DFT-HSE06 run on K2NiF4-type calcium orthogermanate, +0.5% [110] uniaxial strain finished: mean transverse strain ε_trans = -0.108 %